Computed values

adsorbed OOH on Ir(111) was studied in rev-vdW-DF2 (remark: some starts fell apart, so it may be short-lived), where its shortest bond from adsorbate O to surface Ir equals 1.94 Å, its O-O bond length within the adsorbate equals 1.47 Å and its O-H bond length within the adsorbate equals 0.98 Å.
A hydrogen interstitial paired with a hydrogen interstitial (H<sub>i</sub>–H<sub>i</sub>) in rutile TiO<sub>2</sub> (charge +1, spin 1/2, about C1 symmetry, nucleus: O with 3 Ti at 1.89 to 2.04 Å, 2.04 Å from the atom with the most spin) was studied in DD-PBE0 on HSE06 geometries (remark: this charge is never the stable one), where its isotropic ¹⁷O hyperfine coupling a equals 4.98 MHz, its axial ¹⁷O hyperfine coupling b (A∥ = a + 2b) equals -2.15 MHz, its quadrupole coupling eQVzz/h of ¹⁷O equals 1.25 MHz and its net spin on the atom (in its Voronoi cell) equals 0.012 electrons.
Within DFT-LDA, Pca21-phase ZrO<sub>2</sub> doped with 12.5% Y and 6.25% Ge (cation-site basis) and containing 3.12% compensating O vacancies (O-site basis) (stress-free, one Zr<sub>26</sub>Y<sub>4</sub>Ge<sub>2</sub>O<sub>62</sub> SQS, monodomain, 1 = long axis, 3 = polarization direction with fluorite as the nonpolar reference) (remark: not checked against measurements; the polar phase is strongly distorted) is found to have an elastic constant C11 of 319 GPa, an elastic constant C22 of 379 GPa, an elastic constant C33 of 354 GPa, an elastic constant C23 of 126 GPa, an elastic constant C13 of 110 GPa and an elastic constant C12 of 134 GPa.
gaseous [Ga(OEt)3]2 was studied in PBE0-D3(BJ), where its dipole moment equals 0.68 D, its HOMO energy equals -7.45 eV, its calculated HOMO-LUMO gap equals 7.15 eV, its zero-point energy equals 1113.8 kJ/mol, its standard entropy at 298 K equals 798 J/(mol K) and its harmonic wavenumber of the strongest infrared band equals 1148 cm-1.